Calculated properties

crystal & space group & case & functional & E_vac − E_VBM [eV] \\
\hline
hafnium disulfide (HfS₂) & - & Ti_Hf defect in a sheet, 11.1% Ti doping & PBEsol & 6.23 \\
Y₂CI₂ & R-3m, #166 & atomically thin sheet, N = 2 layers & HSEsol & 5.64 \\